Calculated properties

* otherwise clean 2×2-reconstructed GaAs(111)A, reaction Cl* + H* → HCl(g) (recombinative desorption) at two bonded surface atoms (Ga-Cl and As-H), 1.66 nm² slab cell: transition-state theory on rev-vdW-DF2//r²SCAN+rVV10 (remark: r2SCAN+rVV10 missed its lab check on barriers) log10[k(400 °C)/s⁻¹] 6.5, log10[k(550 °C)/s⁻¹] 7.7, log10[k(700 °C)/s⁻¹] 8.5
* LiF(100), reaction Li(CH3COO)* → Li vacancy + Li(CH3COO)(g) at a top Li atom (originally bonded to 5 F), 1.18 nm² cell: rev-vdW-DF2//r²SCAN+rVV10 (remark: not checked against measurements) energy cost of releasing the etch product from the surface into the gas phase 2.85 eV